Simulation summary

* C49 HfSi2 (space group Cmcm), Pb substituting for Si (next to 4 Hf and 4 Si), 25% Pb: DFT (r2SCAN) density of states within about 0.4 eV of the Fermi level 0.281 states/eV per atom
* Ti₃Ga (space group Pm3̄n, #223), aluminum dopant on a gallium site (Al_Ga), 1 in 8: r²SCAN+D3(BJ) density of states within about 0.4 eV of the Fermi level 1.233 states/eV per atom
* PdCoO₂ delafossite, hafnium dopant on a palladium site (Hf_Pd), 1 in 7: r²SCAN+SOC density of states within about 0.4 eV of the Fermi level 0.209 states/eV per atom
* Pt₃PdNi₄ (space group P4mm, #99): hybrid DFT (HSE06) density of states within about 0.4 eV of the Fermi level 0.423 states/eV per atom, spin polarisation near the Fermi level -41.81 %, largest spin moment on one atom 1.331 μB
* ScZr₂ZnN (space group P4/mmm, #123): hybrid DFT (HSE06) density of states within about 0.4 eV of the Fermi level 0.358 states/eV per atom
* MgGa₅ (space group R32, #155), neutral gallium antisite on the magnesium site (Ga_Mg), 24-atom cell: OFR2 density of states within about 0.4 eV of the Fermi level 0.369 states/eV per atom
* HfTa₇C₈ (space group P2/m, #10): OFR2 density of states within about 0.4 eV of the Fermi level 0.302 states/eV per atom
* ScPd₉Ag₂ (space group P4/mmm, #123): DFT (PBEsol) density of states within about 0.4 eV of the Fermi level 0.836 states/eV per atom
* HfZr2NbZn8 (space group Cm), neutral Hf-on-Zn antisite (site 3 of 4), 36-atom cell: DFT-LDA density of states within about 0.4 eV of the Fermi level 0.864 states/eV per atom
* La₃Ga₆Si₅Ge (space group R3, #146): hybrid DFT (HSE06) density of states within about 0.4 eV of the Fermi level 0.279 states/eV per atom, energy of mixing from LaGa2Ge2 and LaGa2Si2 in the P-3m1 structure -0.148 meV/atom
* NbMoCN (space group P6̄m2, #187), antimony dopant on a molybdenum site (Sb_Mo), 1 in 8: hybrid DFT (HSE06) density of states within about 0.4 eV of the Fermi level 0.288 states/eV per atom
* rhombohedral perovskite LaCuO₃: DFT (PBEsol) density of states within about 0.4 eV of the Fermi level 0.260 states/eV per atom
* Pt3Au (space group P4/mmm): DFT (r2SCAN) density of states within about 0.4 eV of the Fermi level 1.179 states/eV per atom
* La2BiO2 (space group I4/mmm), neutral O vacancy, 25-atom cell: SCAN+rVV10 density of states within about 0.4 eV of the Fermi level 0.282 states/eV per atom
* Sr₃Pd₄Sb₄ (space group Immm, #71), neutral strontium interstitial (Srᵢ), 33-atom cell: MS-PBEl density of states within about 0.4 eV of the Fermi level 0.429 states/eV per atom
* Sr₂PtZn₇ (space group P4̄m2, #115), neutral xenon at an interstitial site (Xeᵢ), 30-atom cell: optB88-vdW density of states within about 0.4 eV of the Fermi level 0.452 states/eV per atom
* PtPd₆Cu (space group P4/mmm, #123): r²SCAN+SOC density of states within about 0.4 eV of the Fermi level 1.359 states/eV per atom
* HfTi₂SnS₈ (space group C2/m, #12): BEEF-vdW density of states within about 0.4 eV of the Fermi level 0.184 states/eV per atom
* NiAg₂Cu₄ (space group I4mm, #107): DFT (PBEsol) density of states within about 0.4 eV of the Fermi level 0.475 states/eV per atom
* beta1-Cu₃Al (space group Fm3̄m, #225), iridium dopant on an aluminum site (Ir_Al), 1 in 8: vdW-DF3-opt1 density of states within about 0.4 eV of the Fermi level 0.287 states/eV per atom
* Ti₅Sn₃ (space group P6₃/mcm, #193), germanium dopant on a tin site (Ge_Sn), 1 in 12: hybrid DFT (HSE06) density of states within about 0.4 eV of the Fermi level 0.507 states/eV per atom
* TaW₃Mo₃N₇ (space group Cm, #8), niobium dopant on a molybdenum site (Nb_Mo) (site 1 of 3), 1 in 9: hybrid DFT (HSE06) density of states within about 0.4 eV of the Fermi level 0.369 states/eV per atom
* PtPbAsO₆ (space group P312, #149), neutral hydrogen at an interstitial site (Hᵢ), 27-atom cell: optB88-vdW density of states within about 0.4 eV of the Fermi level 0.307 states/eV per atom
* Sc2Co3Si (space group P63/mmc), neutral Co-on-Sc antisite, 36-atom cell: DFT (r2SCAN) density of states within about 0.4 eV of the Fermi level 0.719 states/eV per atom, spin polarisation near the Fermi level -33.76 %, net spin moment of the cell 16.57 μB, largest spin moment on one atom 1.777 μB
* Nb2CuSn (space group P4/mmm): PBEsol+SOC density of states within about 0.4 eV of the Fermi level 0.502 states/eV per atom
* Ti2TaB6 (space group P-31m), neutral Ti vacancy, 54-atom cell: optB88-vdW density of states within about 0.4 eV of the Fermi level 0.189 states/eV per atom
* MgVRuCo (space group F4̄3m, #216): WC density of states within about 0.4 eV of the Fermi level 0.509 states/eV per atom
* NiAg3In6 (space group P3m1), neutral In vacancy (next to 2 Ag, 6 In and 3 Ni), 30-atom cell: DFT (r2SCAN) density of states within about 0.4 eV of the Fermi level 0.298 states/eV per atom
* Ti₂AlN (space group R3m, #160): DFT-LDA density of states within about 0.4 eV of the Fermi level 0.458 states/eV per atom
* Co2Cu5Al5 (space group P3m1), Pt substituting for Co (next to 6 Al and 6 Co), 16.7% Pt: mBEEF density of states within about 0.4 eV of the Fermi level 0.375 states/eV per atom, spin polarisation near the Fermi level -10.53 %, net spin moment of the cell 6.316 μB, largest spin moment on one atom 1.426 μB
* Nb3Si2 (space group P4/mbm), Ir substituting for Nb (6-fold site), 1 in 18: DFT (r2SCAN) density of states within about 0.4 eV of the Fermi level 0.512 states/eV per atom
* Ti₆CN₅ (space group P3̄m1, #164): hybrid DFT (HSE06) density of states within about 0.4 eV of the Fermi level 0.294 states/eV per atom